[HISS] F on O's site in amorphous InGaZnO4 of low density (5.53 g/cm³), at an O site originally bonded to Ga at 1.85 Å, Zn at 1.87 Å, Zn at 1.97 Å (remark: a learned potential made the glass; not checked against measurements; one site in one model; includes a lasting rearrangement of the glass): transition level ε(+1/−1) measured down from the CBM = -0.68 eV